First-principles data

alpha-Sm2S3 (Pnma) by r²SCAN -> density 5.75 g/cm³, energy above competing phases -45 meV/atom; vs experiment: density = 5.87 g/cm³ (type A)
CdHoCsTe3 (Cmcm) by HSE06 (remark: 4f levels left out) -> calculated band gap 2.2 eV